Simulation summary

compound & case & theory & remark & ⁶⁷Zn quadrupolar coupling constant C_Q [MHz] \\
\hline
amorphous InGaZnO4 of low density (5.24 g/cm³) & Zn atom (bonded to 5 O; to 4 O without the defect; 2.69 Å from the defect) at interstitial H (charge -1; as a hydroxyl; nearest metals Zn at 2.5 Å, In at 2.7 Å, Zn at 2.7 Å, Ga at 3.0 Å and Zn at 3.2 Å) & LAK on r²SCAN geometries & such values missed their lab check; a learned potential made the glass; metals trap two of the electrons, and in HSE06 such forms are almost never as stable as charge +1; includes a lasting rearrangement of the glass & -20.5 \\